Formula; Symmetry; Case; Functional; Volume [A^3/atom]
CoLi4F7; F-43m, no. 216; ε_biax = +0.75% in the (001) plane; DFT (PBE); 12.2
CdAg5Ge2; Pmm2, no. 25; -; DFT (r2SCAN); 17.9